Simulation summary

a-InGaZnO4 (cooling rate 270 K/ps), Ga atom (bonded to 4 O; 2.73 Å from the defect) at interstitial H (charge -1; as H on metal; nearest metals Zn at 1.7 Å, In at 2.0 Å, Zn at 2.1 Å, Ga at 2.7 Å and Ga at 3.4 Å)
functional: LAK on r²SCAN geometries
remark: such values missed their lab check; a learned potential made the glass; usually not the lowest form at this charge
⁷¹Ga quadrupolar coupling constant C_Q: -20.4 MHz

amorphous In-Ga-Zn oxide (In:Ga:Zn = 3:1:2), Ga atom (neighbours O at 1.83, 1.84, 1.84 and 1.91 Å; nearest metal Zn at 3.03 Å; 2.52 Å from the defect) at interstitial H (charge +1; as a hydroxyl; nearest metals Zn at 2.2 Å, Ga at 2.5 Å, Ga at 2.8 Å, Zn at 2.8 Å and In at 3.0 Å)
functional: HSE06 on r²SCAN geometries
remark: such values missed their lab check; a learned potential made the glass
⁷¹Ga quadrupolar coupling constant C_Q: -15.4 MHz
quadrupolar asymmetry parameter η_Q: 0.79